Simulation summary

The (11-23) surface of Sb3AsO6 (R-3m) was studied in r2SCAN+rVV10, where its surface energy equals 0.26 J/m².
A (2 0 -1) slab of monoclinic SeO2 (P2_1) was studied in r2SCAN+rVV10, where its surface energy equals 0.25 J/m².